We ran DFT-PBEsol on monoclinic Al3Ta3N8 [Pm, monoclinic] (under biaxial strain of -1.5% in the (001) plane) (remark: doubtful) and found that its directionally averaged hole effective mass (harmonic mean) is 1.619 m_e.

We ran DFT-PBE on cubic NaBr [Fm-3m, cubic] (lattice fixed to that of NaCl) and found that its directionally averaged hole effective mass (harmonic mean) is 0.876 m_e.

When PbZnS2 [P-4m2] is calculated with DFT-PBEsol, the directionally averaged hole effective mass (harmonic mean) is 0.559 m_e.

We ran PBE+D3(BJ) on Lu2CdS4 [Fd-3m] and found that its directionally averaged hole effective mass (harmonic mean) is 0.445 m_e.

When orthorhombic Ga4P2AsSb [Amm2, orthorhombic] is calculated with DFT-r2SCAN, the directionally averaged hole effective mass (harmonic mean) is 0.153 m_e, the VRH shear modulus G is 47.27 GPa, the VRH Young's modulus is 116.5 GPa, the VRH Poisson's ratio is 0.232 and the Vickers hardness (empirical model) is 7.138 GPa.

We ran DFT-PBEsol on BaCaTi2O6 [Amm2] and found that its directionally averaged hole effective mass (harmonic mean) is 1.304 m_e.

When Cs2FBr [P4/mmm] is calculated with DFT-PBEsol (remark: doubtful), the directionally averaged hole effective mass (harmonic mean) is 4.727 m_e.

When monoclinic KSc2AgS4 [P2/m, monoclinic] (lattice fixed to that of KSc2AgSe4) is calculated with DFT-PBEsol, the directionally averaged hole effective mass (harmonic mean) is 0.499 m_e.

When tetragonal PbCdPF [P4/nmm, tetragonal] is calculated with rVV10 (remark: doubtful), the directionally averaged hole effective mass (harmonic mean) is 0.677 m_e.

We ran DFT-PBE on tetragonal ZrHfO4 [P-4m2, tetragonal] (remark: doubtful) and found that its directionally averaged hole effective mass (harmonic mean) is 1.587 m_e.

When Al2TeSe [P-6m2] is calculated with rSCAN, the directionally averaged hole effective mass (harmonic mean) is 0.434 m_e.

When tetragonal NaLaTi2O6 [I-42m, tetragonal] is calculated with DFT-PBEsol (remark: doubtful), the directionally averaged hole effective mass (harmonic mean) is 1.939 m_e.

We ran DFT-PBE on Al3InSb2As2 [Pmm2] and found that its directionally averaged hole effective mass (harmonic mean) is 0.137 m_e.

When trigonal WMoSeTe2S [P3m1, trigonal] (ε_biax = +1.5% in the (0001) plane, all other strains zero) is calculated with rev-vdW-DF2, the directionally averaged hole effective mass (harmonic mean) is 0.994 m_e, the energy difference ΔE with respect to the unstrained lattice is 5.725 meV atom⁻¹ and the average in-plane stress (tensile positive) is 2.820 GPa.

When tetragonal In2AlN3 [I-4m2, tetragonal] is calculated with GLLB-SC, the directionally averaged hole effective mass (harmonic mean) is 0.241 m_e.

When Sn4S7Se [P3m1] is calculated with PBEsol+D3(BJ), the directionally averaged hole effective mass (harmonic mean) is 0.559 m_e.